First-principles data

We ran r²SCAN+rVV10 on the reaction N-SiH2(NEt2)* + N → N-SiH(NEt2)* + NH (hydrogen abstraction by a radical; following N-H* + SiH2(NEt2)2 → N-SiH2(NEt2)* + HNEt2; the grafted Si is bonded to one NH of the surface) on β-phase Si3N4(0001) at coverages of 6.0 NH2 nm⁻² and 6.0 NH nm⁻² (lateral cell size 1.50 nm²) (remark: charges from the smooth valence density) and found that its Bader charge of the reacting Si atom at the transition state is 2.49 e, its Bader charge of the reacting H atom at the transition state is -0.10 e and its Bader charge of the reacting N atom at the transition state is -0.29 e.

When the etch step (*O)Si(OH)3 + HCOOH(g) → *OH + Si(OCHO)(OH)3(g) (HCOOH breaking the last Si-O back bond; once the site has reacted with 2 H2O) on OH-functionalized amorphous SiO2 at 4.1 OH/nm² (reaction site: Si, initial bonds to O: 1.61, 1.61, 1.63 and 1.65 Å, bond broken: 1.63 Å, cell area: 1.45 nm²) is calculated with r²SCAN+rVV10 (remark: one patch of a glass that a learned potential made; one site of one small amorphous model; the surface is metastable, as it has a lower form; charges from the smooth valence density), the Bader charge of the reacting Si atom at the transition state is 3.23 e and the Bader charge of the reacting H atom at the transition state is 0.67 e.